Simulation summary

| Compound | Space group | System | Functional | Remark | Result |
|---|---|---|---|---|---|
| monoclinic HfO2 | P21/c | interstitial F next to interstitial H, net spin 1 μB at charge -1 and 0 μB at charge -2, in a metastable form at charge -1 | DD-r2SCAN | one charge is never the lowest (negative U); the pair isn't bound at some charges; such values missed their lab check | PL FWHM (0 K, electron capture, initial charge -1) 0.69 eV |
| β-silicon nitride | - | C_i defect, net spin 0 μB at charge +4 and 1 μB at charge +3 | HSE06 | an unsure charge correction; such values missed their lab check | PL FWHM (0 K, electron capture, initial charge +4) 0.63 eV |
| cubic boron arsenide | - | Vac_B defect, net spin 1 μB at charge -2 and 0 μB at charge -3 | DD-r2SCAN | such values missed their lab check | PL FWHM (0 K, electron capture, initial charge -2) 0.13 eV |
| 4H-silicon carbide | - | C_i defect, net spin 1 μB at charge -1 and 0 μB at charge -2 | DD-r2SCAN | such values missed their lab check | emission bandwidth at 0 K for hole capture by a center of charge -2 0.43 eV |
| HZO (HfZrO4) | No. 7 | Pt_Hf defect, net spin 1 μB at charge -3 and 0 μB at charge -4 | r²SCAN | it has rearranged away from the named sites; one charge is never the lowest (negative U); one vibration describes it poorly; the host also self-traps holes; such values missed their lab check | emission bandwidth at 0 K for hole capture by a center of charge -4 0.40 eV |
| corundum (alumina) | - | S_O defect, net spin 1 μB at charge +1 and 0 μB at charge 0 | HSE06 | one charge is never the lowest (negative U); such values missed their lab check | PL FWHM (0 K, electron capture, initial charge +1) 0.74 eV |
| diamond cubic silicon | No. 227 | nearest-neighbor C_i–H_i pair, net spin 1 μB at charge 0 and 0 μB at charge -1 | HSE06 | such values missed their lab check | emission bandwidth at 0 K for hole capture by a center of charge -1 0.14 eV |
| wurtzite GaN | P63mc | Si on Ga's site next to a vacancy of N, net spin 1 μB at charge +1 and 0 μB at charge 0 | r²SCAN | a lower electronic state was found; the pair isn't bound at some charges; such values missed their lab check | emission bandwidth at 0 K for hole capture by a center of charge 0 0.38 eV |
| carbon (C) | No. 227 | Ni_C defect, net spin 0 μB at charge +2 and 1 μB at charge +1 | HSE06 | such values missed their lab check | PL FWHM (0 K, electron capture, initial charge +2) 0.23 eV |
| alpha-quartz silica | No. 154 | nearest-neighbor C_O–H_i pair, net spin 0 μB at charge +1 and 1 μB at charge 0 | HISS | such values missed their lab check | PL FWHM (0 K, electron capture, initial charge +1) 0.68 eV; emission bandwidth at 0 K for hole capture by a center of charge 0 0.66 eV |
| beta-gallium oxide | No. 12 | Ag_Ga defect, on the Ga site with 6 O neighbours at a mean 2.00 Å, net spin 1 μB at charge -1 and 0 μB at charge -2 | HISS | the host also self-traps holes; such values missed their lab check | emission bandwidth at 0 K for hole capture by a center of charge -2 0.52 eV |
| monoclinic zirconia | - | Re_Zr defect, net spin 2 μB at charge +1 and 3 μB at charge 0 | DD-r2SCAN | a lower electronic state was found; the host also self-traps holes; such values missed their lab check | emission bandwidth at 0 K for hole capture by a center of charge 0 0.46 eV |
| hafnium silicate (HfSiO4) | No. 141 | Vac_Si defect, net spin 1 μB at charge -1 and 2 μB at charge -2, in a metastable form at charge -1 | HISS | may be a broken-symmetry spin state; one charge is never the lowest (negative U); the spin is unsure; such values missed their lab check | PL FWHM (0 K, electron capture, initial charge -1) 0.57 eV; emission bandwidth at 0 K for hole capture by a center of charge -2 0.58 eV |
| hexagonal lanthanum oxide | No. 164 | Mn_La defect, net spin 3 μB at charge +1 and 4 μB at charge 0, in a metastable form at charge 0 | HISS | one charge is never the lowest (negative U); such values missed their lab check | PL FWHM (0 K, electron capture, initial charge +1) 0.66 eV |
| zinc-blende SiGe | No. 216 | Vac_Si defect, an ordered alloy, net spin 2 μB at charge 0 and 3 μB at charge -1, in a metastable form at charge 0 | r²SCAN | the spin is unsure; such values missed their lab check | PL FWHM (0 K, electron capture, initial charge 0) 0.06 eV; emission bandwidth at 0 K for hole capture by a center of charge -1 0.04 eV |